First-principles data

W(110)-(2×1) with 0.5 ML of O in threefold hollow sites, surface W atom (bonded to O and 10 W, and to In of the adsorbate; 1.2 Å below the adsorbate-free surface's top heavy atom; one of 2 alike) beside the adsorbed product of the step InMe3 → InMe2* + Me*, surface coverage 0.88 nm⁻²
functional: r2SCAN on r2SCAN+rVV10 geometries
remark: the product may have lower forms
Q$_{Bader}$ of W (ground state): 0.35 e
Bader atomic charge q(W) in the core-hole final state, hole charge counted: -0.23 e